First-principles data

We ran WC on CaCu$_2$GeSe$_4$ (I$\bar{4}$2m) and found that its hole mass (harmonic mean over directions) is 0.698 m_e.
We ran M06-SX on Cs2SnCl4I2 (I4/mmm) and found that its hole mass (harmonic mean over directions) is 1.257 m_e.
We ran DFT (PBEsol) on MgGaAlSe$_2$Te$_2$ (C2) and found that its hole mass (harmonic mean over directions) is 0.324 m_e, its shear modulus (Hill average) is 17.16 GPa, its Young's modulus (Hill average) is 43.85 GPa, its Poisson's ratio (Hill average) is 0.278, its longitudinal speed of sound in a polycrystal is 3.525 km/s and its transverse speed of sound in a polycrystal is 1.956 km/s.
When LaLuGa$_2$O$_6$ (R32) is calculated with DFT (r2SCAN) (remark: doubtful), the hole mass (harmonic mean over directions) is 1.744 m_e.